Computed values

We ran PBEsol on Al3As2Bi in Imm2 and found that its polycrystalline transverse sound velocity is 2.632 km/s and its Debye temperature from elastic constants is 296.2 K.
When CaAuCuGe2 in I-4m2 is calculated with PET-OMat-S (machine-learned potential), the elastic stiffness c44 is 24.11 GPa, the Hill-averaged Poisson ratio is 0.358, the longitudinal sound speed in the polycrystalline material is 3.672 km/s, the polycrystalline transverse sound velocity is 1.725 km/s and the Debye temperature from elastic constants is 214.9 K.